DFT results

* Ag3Al5 (space group Amm2), +2.25% strain along [001], no Poisson relaxation: PBEsol calculated VBM–CBM gap 0.00 eV
* HfZrTi2N4 (space group F222): PBE average volume per atom 10.9 Å3/atom